InAl4P4As [#160], -1% axial strain in the [1-100] direction; DD-RSH-CAM+SOC; calculated band gap 1.88 eV
SnSiO4 [P2221]; vdW-DF3-opt1; mean electron effective mass 0.62 m_e
NiMnCr4Se8 [#216]; DFT-HSE06 (remark: doubtful); calculated band gap 0.00 eV
Cs3ClBr2 [#164]; PBEsol+SOC; volume 44.6 Å³/atom
HfCr2SiC4 [#156]; TPSS; volume 11.6 Å³/atom
NaO4Cl [I-42m]; DD-PBE0; calculated smallest direct gap 11.56 eV
Hf4CuGeN2 [#187]; MACE-MPA-0 (machine-learned potential); shear modulus (Hill average) 57.63 GPa; Young's modulus (Hill average) 153.0 GPa; elastic constant C11 226.1 GPa; elastic constant C12 100.3 GPa; elastic constant C13 117.8 GPa; elastic constant C33 205.2 GPa
Rb2CdF2Br2 [#139]; B3LYP+SOC; lowest optical phonon at the zone centre (negative if imaginary) 42.23 cm⁻¹